Simulation summary

orthorhombic SrMgAl₂ (Cmcm) by r2SCAN → shear modulus μ 32.3 GPa, elastic modulus 77.2 GPa, Poisson's ratio ν 0.19, crystal density 2.75 g/cm3, bulk modulus 41.7 GPa, universal elastic anisotropy (AU) 0.18